First-principles data

At the r2SCAN+U level, Fe5Si3O12 [Cc, monoclinic] shows an effective mass of electrons of 16.00 m0.
According to r2SCAN+rVV10, Ag2ReBr6 [R-3, rhombohedral] has an effective mass of electrons of 2.60 m0.
At the r²SCAN level, K3Ba2PaO6 [C2/m, monoclinic] shows an effective mass of electrons of 6.90 m0.
According to r2SCAN+U+rVV10, KSn2VF8 [P-1, triclinic] has an effective mass of electrons of 30.00 m0.
At the r2SCAN+U level, MgFeSi2O6 [C2/c, monoclinic] shows an effective mass of electrons of 0.45 m0.
At the r²SCAN level, Cu5MgO8 [F-43m, cubic] shows an effective mass of electrons of 2.20 m0.
At the r2SCAN+rVV10 level, Sn(PF6)F [P1, triclinic] shows an effective mass of electrons of 1.30 m0.
At the r2SCAN+rVV10 level, CsZnO [Immm] shows an effective mass of electrons of 1.40 m0.
At the r2SCAN+rVV10 level, Ba2AlAsSe5 [Pnma, orthorhombic] shows an effective mass of electrons of 0.97 m0.
At the r²SCAN level, KGeH3 [Pnma, orthorhombic] shows an effective mass of electrons of 0.90 m0.
At the r2SCAN+rVV10 level, beta-InSe [P63/mmc, hexagonal] shows an effective mass of electrons of 0.13 m0. Experiment gives InSe (phase not stated) an electron mass of 0.143 m_e.
According to r²SCAN, Li4ScOsO6 [C2, monoclinic] has an effective mass of electrons of 6.70 m0.